r²SCAN predicts that CrPd6Bi [P4/mmm] has a closest Cr–Pd contact distance of 2.75 Å, a first-neighbor distance r(Pd–Pd) of 2.75 Å and a closest Pd–Bi contact distance of 2.84 Å.
r²SCAN predicts that SrAu$_{4}$Sn$_{12}$ [Im-3] has a closest Au–Sn contact distance of 2.75 Å and a closest Sr–Sn contact distance of 3.69 Å.